DFT results

O vacancy with 2 N in place of 2 O beside it near the interface of amorphous SiO2 on amorphous InGaZnO4, 0.8 Å into the a-InGaZnO4 from interface 1 by HSE (remark: one site in one model; one charge is only metastable; includes a wider rearrangement of the stack; an unsure charge correction; this method missed its lab check) => thermodynamic transition level ε(+4/+3) relative to the valence band maximum of amorphous InGaZnO4 2.86 eV
vacant O site near the boundary between non-crystalline Al2O3 and non-crystalline InGaZnO4, 1.4 Å into the a-Al2O3 from interface 2 by HSE (remark: one site in one model; one charge is only metastable; a nearby site is lower; a lower state of another sort isn't counted; a lower structure may be missing; this method missed its lab check) => thermodynamic transition level ε(+2/+1) relative to the valence band maximum of amorphous InGaZnO4 4.52 eV, thermodynamic transition level ε(+2/0) relative to the valence band maximum of amorphous InGaZnO4 3.57 eV
an O vacancy near the interface of amorphous HfO2 on amorphous InGaZnO4, 6.5 Å into the amorphous InGaZnO4 from interface 2, at a site bonded to 1 Ga + 1 In + 1 Zn by HISS (remark: one site in one model; the glass itself may hold the carrier; a nearby site is lower; a lower state of another sort isn't counted; a lower structure may be missing; the same calculation in HSE06 missed its lab check) => thermodynamic transition level ε(+2/0) relative to the valence band maximum of amorphous InGaZnO4 2.83 eV